First-principles data

## tetragonal scandium palladium antimonide ScPd2Sb (I4/mmm, no. 139), Sb-121 Mossbauer data
r²SCAN results
isomer shift against InSb (Sb): 1.95 mm/s
quadrupole coupling (Sb): -9.68 mm/s
field gradient Vzz (Sb): 22.1 ×10²¹ V/m²
field gradient's asymmetry (Sb): 0.00

## monoclinic K3Mg2SbO6 (C2/m, no. 12), Sb-121 Mossbauer data
r²SCAN results
isomer shift against InSb (Sb): 7.55 mm/s
quadrupole coupling (Sb): -1.63 mm/s
field gradient Vzz (Sb): 3.71 ×10²¹ V/m²
field gradient's asymmetry (Sb): 0.05